DFT (PBEsol) gives Fe2PtNi [Pmmm, #47] a heat of formation of -0.12 eV/atom. DFT-LDA predicts that Fe3SSe2 [P6_3/mmc, #194] (remark: doubtful: it includes the strain energy of another functional's geometry) has a heat of formation of -0.14 eV/atom. DFT (PBE) gives ordered PdGe0.25Si0.75 [Pm, #6] (remark: doubtful: it includes the strain energy of another functional's geometry) a heat of formation of -0.49 eV/atom. DFT (PBEsol) predicts that Y4Sc3GaN8 [P2/m, #10] has a heat of formation of -1.67 eV/atom. DFT (PBE) gives tetragonal SRO [I4/mcm, #140] (remark: doubtful: it includes the strain energy of another functional's geometry) a heat of formation of -1.75 eV/atom. DFT (PBE) predicts that ScHgInC2 [P-4m2] has a heat of formation of 0.89 eV/atom. SevenNet-0 (machine-learned potential) predicts that NbRuCoAl [P4mm, #99] (remark: doubtful: it relaxed to a cell whose proportions differ from the given one's by over 8%) has a heat of formation of -0.50 eV/atom. SevenNet-l3i5 (machine-learned potential) predicts that Zr3Mo3GaSn [R3] has a heat of formation of -0.27 eV/atom. SevenNet-l3i5+D3(BJ) (machine-learned potential) predicts that MgZnGe2O6 [Pmc21] has a heat of formation of -1.85 eV/atom. r²SCAN+D3(BJ) predicts that rock-salt RbCl [Fm-3m] (remark: doubtful: it includes the strain energy of another functional's geometry) has a heat of formation of -2.29 eV/atom. As measured, it has a formation enthalpy of -435.4 kJ/mol, or -2.256 eV/atom (B1, 298.15 K). DFT (PBEsol) predicts that In2Ga3AlP6 [P3m1, #156] (remark: doubtful) has a heat of formation of -0.33 eV/atom. PBE+D3(BJ) gives V2O5 (vanadium pentoxide) [C2/m, #12] a heat of formation of -2.09 eV/atom. Measurements on V2O5 (Pmmn) find a formation enthalpy of -2.31 eV/atom (298 K).